Simulation summary

* Ga<sub>4</sub>InSc<sub>3</sub>O<sub>12</sub> (#12): r2SCAN E<sub>form</sub> -2.71 eV/atom
* Sc2O2ClBr (Pmm2): N12 (remark: doubtful: it includes the strain energy of another functional's geometry) E<sub>form</sub> -2.80 eV/atom
* SnGeSi<sub>4</sub>N<sub>8</sub> (#6): LDA (remark: doubtful: it includes the strain energy of another functional's geometry) E<sub>form</sub> -1.00 eV/atom
* In5AlAs3PSb2 (Pm): SG4 E<sub>form</sub> -0.10 eV/atom
* Zn<sub>3</sub>BeTe<sub>4</sub> (#215): HSE06 E<sub>form</sub> -0.57 eV/atom
* InIr<sub>4</sub>Ca<sub>2</sub>Ge<sub>3</sub> (#115): r2SCAN E<sub>form</sub> -0.62 eV/atom
* InAlTe3 (R3m), sheet, 1 layer: r2SCAN+D3(BJ) E<sub>form</sub> -0.32 eV/atom
* Ga<sub>2</sub>AuIrLa (#129): LDA (remark: doubtful: it includes the strain energy of another functional's geometry) E<sub>form</sub> -0.69 eV/atom
* VCr2Pt8 (Immm): PBEsol E<sub>form</sub> -0.23 eV/atom
* Ga<sub>2</sub>In<sub>2</sub>Te<sub>3</sub>S (#42): PBEsol E<sub>form</sub> -0.32 eV/atom
* Al<sub>2</sub>Sr<sub>3</sub>Ge<sub>2</sub> (#71): r2SCAN E<sub>form</sub> -0.61 eV/atom
* RuY<sub>2</sub>F<sub>2</sub> (#139): vdW-DF-C09 (remark: doubtful: it includes the strain energy of another functional's geometry) E<sub>form</sub> -2.44 eV/atom
* Ti<sub>2</sub>HfTe<sub>6</sub> (#162), sheet, 1 layer thick: HSE06+D3(BJ) (remark: doubtful: it includes the strain energy of another functional's geometry) E<sub>form</sub> -0.65 eV/atom
* W<sub>2</sub>VNbSi<sub>2</sub>C<sub>6</sub> (#8): BEEF-vdW (remark: doubtful: it includes the strain energy of another functional's geometry) E<sub>form</sub> 0.20 eV/atom
* KIrF6 (R-3m): LDA (remark: doubtful: it includes the strain energy of another functional's geometry) E<sub>form</sub> -2.17 eV/atom
* Sc<sub>6</sub>As<sub>5</sub>Se (#12): LDA (remark: doubtful: it includes the strain energy of another functional's geometry) E<sub>form</sub> -1.57 eV/atom
* GaCuTeS (#9): PBEsol E<sub>form</sub> -0.40 eV/atom
* RhFeBaP<sub>2</sub> (#119): HSE06 (remark: doubtful: it includes the strain energy of another functional's geometry) E<sub>form</sub> -0.75 eV/atom
* NiZr<sub>8</sub> (#139): PET-OMat-S (machine-learned potential) E<sub>form</sub> 0.01 eV/atom
* VHf<sub>3</sub>S<sub>4</sub>Se<sub>4</sub> (#6), sheet, 1 layer thick: HSE06+D3(BJ) (remark: doubtful: it includes the strain energy of another functional's geometry) E<sub>form</sub> -1.36 eV/atom
* BaAlGa3O7 (P63): TPSS (remark: doubtful: it includes the strain energy of another functional's geometry) E<sub>form</sub> -2.41 eV/atom
* NbAlO<sub>4</sub> (#15): MACE-MPA-0 (machine-learned potential) E<sub>form</sub> -2.84 eV/atom
* Sc<sub>3</sub>SiSe<sub>2</sub> (#71): PBEsol E<sub>form</sub> -1.43 eV/atom
* Cu<sub>6</sub>Pt<sub>5</sub>PdNi<sub>2</sub>Co<sub>2</sub> (#1): r2SCAN E<sub>form</sub> -0.01 eV/atom
* MnCs<sub>2</sub>Br<sub>6</sub> (#225): PET-OMat-S (machine-learned potential) E<sub>form</sub> -1.36 eV/atom
* Zr<sub>2</sub>HfN (#36): MACE-MPA-0 (machine-learned potential) E<sub>form</sub> -0.95 eV/atom
* Ga<sub>2</sub>CaP<sub>2</sub>O<sub>7</sub> (#155): HSE06 E<sub>form</sub> -2.14 eV/atom
* In<sub>8</sub>NAs<sub>7</sub> (#146): PET-OMat-S (machine-learned potential) E<sub>form</sub> -0.05 eV/atom
* Bi<sub>3</sub>As<sub>5</sub>Te<sub>6</sub> (#6): r2SCAN E<sub>form</sub> -0.02 eV/atom
* CdPb<sub>5</sub>Se<sub>6</sub> (#12): PBEsol E<sub>form</sub> -0.52 eV/atom
* Ni<sub>7</sub>Fe<sub>5</sub>Mn<sub>2</sub> (#123): r2SCAN (remark: doubtful: it includes the strain energy of another functional's geometry) E<sub>form</sub> -0.06 eV/atom
* VPd (P4/nmm): r2SCAN E<sub>form</sub> -0.20 eV/atom